Crystal, Space group, System, Functional, Remark, Isotropic ²⁹Si hyperfine coupling a [MHz], Axial ²⁹Si hyperfine coupling b (A∥ = a + 2b) [MHz]
diamond cubic elemental silicon, #227, "hafnium in an interstitial position, charge +1, spin 3/2, about Td symmetry, nucleus: Si with 4 Si at 2.32 to 2.46 Å and 1 Hf at 2.52 Å, 2.52 Å from the atom with the most spin, mean of 4 alike", PBEsol on HSE06 geometries, the isotropic part lacks core polarization, -14.4, -0.20